1. BaRu2AsP (I4mm): DFT-r2SCAN ρ_0 × λ (∥ c) 37.14 10⁻¹⁶ Ω m²